Computed values

[HSE06 hybrid DFT] Ti3Pd4 in I4/mmm, No. 139 (remark: doubtful: it includes the strain energy of another functional's geometry): energy of formation = -0.68 eV per atom
[DFT-LDA] Ti3WCu2 in P4/mmm, No. 123: energy of formation = -0.06 eV per atom
[DFT-LDA] CaHSBr in P63mc, No. 186 (remark: doubtful: it includes the strain energy of another functional's geometry): energy of formation = -1.51 eV per atom
[PET-OMAD-S (machine-learned potential)] W2B3 in Imm2, No. 44: energy of formation = -0.32 eV per atom
[DFT-LDA] YIrZn in Cmcm, No. 63 (remark: doubtful: it includes the strain energy of another functional's geometry): energy of formation = -0.65 eV per atom
[r²SCAN+D3(BJ)] Sb6S2Se2Te5 in C2/m: energy of formation = -0.19 eV per atom
[DFT (PBEsol)] Hf3Zr5C2N2 in C2, No. 5: energy of formation = -1.03 eV per atom
[HSE06 hybrid DFT] ZrRh5In4 in P4/mmm, No. 123 (remark: doubtful: it includes the strain energy of another functional's geometry): energy of formation = -0.76 eV per atom
[DFT (PBEsol)] Cs3RbCd2Sn2Te8 in P222: energy of formation = -0.63 eV per atom
[optB88-vdW] YAlN2 in Pna21, No. 33 (remark: doubtful: it includes the strain energy of another functional's geometry): energy of formation = -1.71 eV per atom
[DFT (PBEsol)] Hf2TiO6 in P42/mnm, No. 136: energy of formation = -3.36 eV per atom
[optB88-vdW] Pd5Se4 in P21/c, No. 14 (remark: doubtful: it includes the strain energy of another functional's geometry): energy of formation = -0.21 eV per atom